| Crystal | Symmetry | Case | Method | Remark | Highest phonon wavenumber at q = 0 (without LO–TO splitting) [cm^-1] |
|---|---|---|---|---|---|
| Ca2MgSe3 | P-3m1 | - | vdW-DF3-opt2 | without LO-TO splitting | 285 |
| Sn₅S₂Se₂Te | R3m | -1.2% (101̄0) biaxial strain | PET-OMat-S (machine-learned potential) | without LO-TO splitting | 217 |
| Sc₄Co | I4/m | -0.5% (100) biaxial strain | MACE-MPA-0 (machine-learned potential) | without LO-TO splitting | 206 |
| Pb₂SeTe | P3m1 | external pressure of 0.5 GPa | DFT (PBEsol) | without LO-TO splitting | 142 |
| Pt2MgGa | P4/mmm | - | PET-OMat-S (machine-learned potential) | without LO-TO splitting | 271 |
| NiAs-type palladium monotelluride | - | -2.25% axial strain in the [0001] direction | DFT (PBEsol) | without LO-TO splitting | 210 |
| SrAuSi | P6̄m2 | - | HSEsol | without LO-TO splitting | 286 |
| CoNi₅ | P4/mmm | -1.6% axial strain in the [110] direction | MEAM (force field) | without LO-TO splitting | 320 |